Calculated properties

Q: What does r²SCAN give for trigonal AgMn2Br6 (space group P-31m)?
A: The Curie temp. is 200 K, the mean-field ordering temperature is 215 K, the Weiss temperature is 215 K, the energy span of the magnon dispersion is 32 meV, the spin-wave stiffness coefficient is 303 meV Å² and the exchange stiffness constant is 4.7 pJ/m.